DFT results

* gallium zinc oxide (amorphous, 2 Ga per 1 Zn), O atom (neighbours Ga at 1.92 Å (which has 5 O), Ga at 1.94 Å (3 O), Zn at 2.02 Å (4 O), Zn at 2.05 Å (4 O); 2.94 Å from the defect) at an O vacancy holding one H (charge +1; as H on metal; the missing O was bonded to 2 Ga and 2 Zn; nearest metals Ga at 2.2 Å, Zn at 2.4 Å, Ga at 2.4 Å, Zn at 2.6 Å and Ga at 3.5 Å): r2SCAN meta-GGA (remark: not checked against measurements; a learned potential made the glass; without the cell's charged background, about 0.2 eV higher per unit of positive charge; with the core hole its sign may differ) initial-state O 1s binding-energy shift (relative to its element's mean in the defect-free film) 0.09 eV, initial-state O 1s binding-energy shift (relative to the same atom without the defect) 1.20 eV
* Ge(100)-(2×1), with one OH and one H on each dimer, and every OH on the same side of the row, after replacing 3.1 OH per nm² by Cl, 1.28 nm² cell: r2SCAN+rVV10 (remark: this method missed its lab check on level shifts) shift of the vacuum level from the unmodified surface (against the potential deep in the slab) 0.88 eV
* HfZrO4 (space group Pc), La(Zr)-Sc(Hf) associate, ordered alloy, lowest-energy configuration for each charge state: HSE06 hybrid DFT (remark: the pair may not be bound; not checked against measurements) relaxation volume (charge -2, Fermi level at the valence band top) 14.6 Å³, relaxation volume (charge -2, Fermi level at the conduction band bottom) 11.1 Å³, slope of the formation energy with tensile biaxial strain in the (001) plane (charge -2, Fermi level at the valence band top) -247 meV/%, slope of the formation energy with tensile strain under uniaxial stress along [100] (charge -2, Fermi level at the valence band top) -25 meV/%
* rutile GeO2, N(O)-H(i) associate, charge +1, Cs symmetry, local vibrational mode: the 3rd highest of 3, a bend or wag of H across its bond to O: HSE06 at r2SCAN's lattice harmonic wavenumber 942 cm-1